a-InGaZnO4 obtained at a quenching rate of 3 K ps⁻¹, mean spectrum of 8 random O atoms, melt-quench model no. 3, without defects, 1 eV smearing, energy calibration from the experimental ZnO peak position
functional: r2SCAN with a full core hole
remark: such values missed their lab check; a learned potential made the glass
onset of the O K-edge absorption (where the cross-section reaches 0.25 Mb): 532.21 eV
centroid of the O K-edge absorption (over 528 to 548 eV): 538.66 eV
peak energy of the O K-edge absorption (the only peak): 534.7 eV

diamond cubic silicon [#227], Ti_Si defect, electrically neutral
functional: PBEsol (partly with r2SCAN force constants) + T-matrix and Boltzmann transport
remark: the same calculation in r2SCAN missed its lab check; from a small supercell, whose images affect the defect strongly
lattice thermal conductivity at 300 K (1e17 defects/cm³): 131 W/(m K)
lattice thermal conductivity at 300 K (1e18 defects/cm³): 125 W/(m K)
lattice thermal conductivity at 300 K (1e19 defects/cm³): 102 W/(m K)
lattice thermal conductivity at 300 K (1e20 defects/cm³): 56.8 W/(m K)

YAG (YAG), Ru_Al defect, substitutional 16a site bonded to 6 O, mean bond length at the site 1.92 Å, chemical-potential limit that minimises the formation energy, μ_Ru − μ_Ru(elemental) = 0 eV, μ_Al − μ_Al(elemental) = -5.65 eV
functional: r2SCAN with HSE06 band edges
remark: the defect may not keep this charge in a larger cell; an unsure finite-size correction; not checked against measurements
formation energy with Fermi level at valence band top (charge +3): -3.38 eV

gas-phase electron-impact dissociative ionization e + SnFBr → SnBr⁺ + F + 2e
functional: PBE0-D3(BJ)//ωB97X-D3(BJ)
remark: not checked against measurements
thermochemical threshold energy at 0 K: 12.02 eV

gas-phase reaction MoEt6 → MoHEt5 + C2H4
functional: ωB97M(2)//PBE0-D3(BJ)
remark: not checked against measurements
activation enthalpy at 298 K (one step): 86.6 kJ/mol

gaseous Ta(O)Me3, name: trimethyloxotantalum
functional: ωB97M-V//ωB97X-D3(BJ)
remark: not checked against measurements
vertical ionization energy: 10.34 eV
adiabatic ionization energy: 9.62 eV
adiabatic electron affinity: 0.24 eV
anion vertical detachment energy: 0.89 eV

methylated a-SiO2 (SiOCH model) with 2.8 Si-CH3 and 1.4 OH per nm², reaction O-H* + Ru(C6H6)(chd) → O-Ru(C6H6)(chd·H)* (Ru(C6H6)(chd) = (benzene)(1,3-cyclohexadiene)ruthenium), 1.45 nm² slab cell, gas phase at 10 Pa
functional: transition-state theory on rev-vdW-DF2//r2SCAN+rVV10
remark: this method missed its lab check on sticking probabilities; a lower path may exist; one patch of a glass that a learned potential made; the product can fall back, so it assumes a further step that takes 1 s; the slab may have a lower form
log10 of the net rate per site in s⁻¹, ignoring competing reactions (150 °C): -10.2
log10 of the net rate per site in s⁻¹, ignoring competing reactions (250 °C): -11.3
log10 of the net rate per site in s⁻¹, ignoring competing reactions (350 °C): -12.0
log10 of the net rate per site in s⁻¹, ignoring competing reactions (450 °C): -12.5

fluorinated monoclinic HfO2(-111) at a coverage of 18.3 F nm⁻², one impact of a neutral 15 eV Ar atom, incident along the normal, on a line that passes 1.14 Å from F 1.0 Å above the top and 1.30 Å from Hf 0.5 Å below the top, slab at 0 K
functional: RPBE on r2SCAN geometries
remark: not checked against measurements; one trajectory, not a mean; too near zero to tell its sign
lasting energy change (of the relaxed slab and whatever left it, at rest, over the untouched slab and the free projectile): -0.17 eV

the gas-phase dissociation B(GeH3)Cl2 → B(GeH3)Cl + Cl
functional: ωB97M-V//ωB97X-D3(BJ)
remark: not checked against measurements
bond dissociation energy at 0 K: 5.16 eV

reaction MoCp2(NH)* → MoCp(NH)* + (Cp)* on Mo/N-terminated β-Mo2N(001)
functional: harmonic transition-state theory on optB88-vdW//rev-vdW-DF2
remark: the same calculation in rev-vdW-DF2 missed its lab check on barriers; the barrier may be far too high, as the path may not begin at the reactant's lowest pose
log10 of the backward rate constant in s⁻¹ (300 °C, per site at unit coverages): -0.2

(Sc, Ta) co-doped monoclinic HfO2 (P21/c) with 12.5% Sc and 12.5% Ta on the cation sites, no applied stress, one SQS realization with cell contents Hf24Sc4Ta4O64
functional: DFT-PBEsol
remark: not checked against measurements
energy relative to the polar Pca21 phase: -61.2 meV per formula unit

bare bixbyite Y2O3(111), top Y atom (originally bonded to 5 O) carrying 3 acac (the surface has 3 H on its O atoms), 1.94 nm² cell
functional: r2SCAN+rVV10
remark: a state may be metastable
Bader charge of the Y atom: 2.24 e
total Bader charge of the ligands: -2.59 e
outward displacement of the Y atom: 0.15 Å
length of the Y atom's shortest bond to the surface: 2.10 Å
number of the Y atom's remaining bonds to the surface: 4

reaction TiCp2* + H* → Ti(Cp)* + CpH* on Al-terminated Al3Ti(110)
functional: r2SCAN+rVV10//rev-vdW-DF2
remark: the same calculation in rev-vdW-DF2 missed its lab check; a bond is so stretched that an adsorbate may be little more than its pieces; a lower path, on which other bonds change too, may exist; the barrier may be far too high, as the path may not begin at the reactant's lowest pose; the path may not begin at the reactant's pose; DFT didn't follow the whole path
activation barrier from the separately adsorbed reactants: 0.72 eV

(110) surface of molybdenum with a 2×1 superstructure of oxygen in threefold hollows at half-monolayer coverage, Si atom (in C6H16NSi; bonded to 2 H and N, and to O of the surface) of reacted SiH3(NiPr2) (split into C6H16NSi (on O) and H (on Mo)), coverage 0.89 × 10¹⁴ cm⁻²
functional: PBEsol ΔSCF on r2SCAN+rVV10 geometries
remark: its lab check passed, but had no case like this; other products may be lower
core-level Si 2p3/2 binding energy (from the Fermi level, calibrated to one measured line): 101.17 eV

pseudomorphic Mg film on the bare Ti-terminated TiN(111) surface
functional: r2SCAN+rVV10
biaxial misfit strain (positive if stretched) (against its own hcp (0001)): -6.0 %

the gas-phase dissociative electron attachment e⁻ + BO2 → BO + O⁻
functional: B2GP-PLYP-D3(BJ)//ωB97X-D3(BJ)
remark: not checked against measurements
thermochemical threshold energy at 0 K: 4.03 eV